1. ordered PbS0.75Te0.25 (space group Cm, No. 8): revPBE formation enthalpy -0.4 eV per atom
2. barium zirconium tin oxide Ba2ZrSnO6 (space group Fm-3m, No. 225), under +2.4% shear between [001] and [110]: r2SCAN strain energy per atom 2.501 meV atom⁻¹, τ 2.312 GPa